DFT results

Ni₆PtPdMn₄ in C2/m, no. 12 by optPBE-vdW (remark: doubtful: it includes the strain energy of another functional's geometry) → energy of mixing ΔE_mix (reference states: Mn₂PtNi₃ and Mn₂PdNi₃, both in space group Cmmm) -1.509 meV atom⁻¹